Computed values

Cs3MnCl5 in P63/mcm
functional: r2SCAN+rVV10
total magnetic moment per atom: 0.00 Bohr magnetons per atom